Computed values

Formula & Symmetry & Case & Functional & Remark & Result \\
\hline
monoclinic hafnium dioxide & - & substitutional Si impurity at the Hf site complexed with a substitutional Ti impurity at the Hf site (Si_Hf–Ti_Hf), charge +1, spin 1/2, about C1 symmetry, nucleus: Ti with 6 O at 1.81 to 2.28 Å, part of the defect, 3.16 Å from the atom with the most spin & DFT-HSE06 & transition-metal guests' couplings missed their lab check; a lower, rearranged state exists & ⁴⁷Ti Fermi contact term a_iso 0.17 MHz; axial component of the ⁴⁷Ti hyperfine tensor, (A∥ − a_iso)/2 -0.09 MHz \\
rutile titania & P42/mnm, #136 & substitutional F impurity at the O site complexed with a substitutional F impurity at the O site (F_O–F_O), charge 0, spin 1, about C2 symmetry, nucleus: Ti with 6 O at 2.00 to 2.03 Å, with the most spin, mean of 2 alike & DD-PBE0 on HSE06 geometries & hardly checked against measurements for such a metal; much of the isotropic part may be the PAW potential's error; the orbital term is left out, and may be large & ⁴⁷Ti Fermi contact term a_iso 10.8 MHz \\
wurtzite aluminium nitride & P63mc, #186 & substitutional Ti impurity at the Al site complexed with a H interstitial (Ti_Al–H_i), charge +1, spin 1/2, about Cs symmetry, nucleus: Ti with 4 N at 1.94 to 2.14 Å, part of the defect and with the most spin & DFT-HSE06 & transition-metal guests' couplings missed their lab check; this charge is never the stable one; much of the isotropic part may be the PAW potential's error; the orbital term is left out, and may be large & ⁴⁷Ti Fermi contact term a_iso 41.5 MHz \\